{"formula": "surface reaction SiSiSi_ads → Si2_ads + Si_ads on single-crystal Ir(211)", "xc": "harmonic transition-state theory on RPBE//rev-vdW-DF2", "remark": "an adsorbate's atoms are at most weakly bonded to each other; the barrier may be too low, as DFT didn't follow the whole path", "log10 of the forward rate constant in s⁻¹ at 200 °C": 6.8, "log10 of the forward rate constant in s⁻¹ at 300 °C": 7.9, "log10 of the forward rate constant in s⁻¹ at 400 °C": 8.6}
{"formula": "dissociation of adsorbed Ta(HCl)(NH2)Cl to adsorbed Ta(NH2)Cl and HCl on N-terminated ε-TaN(10-11)", "xc": "harmonic transition-state theory on optB88-vdW//rev-vdW-DF2", "remark": "the same calculation in rev-vdW-DF2 missed its lab check on barriers; a reactant or product has no intact minimum; further bonds break past the saddle", "log10 of the forward rate constant in s⁻¹ at 200 °C": 7.1, "log10 of the forward rate constant in s⁻¹ at 300 °C": 8.0, "log10 of the forward rate constant in s⁻¹ at 400 °C": 8.7}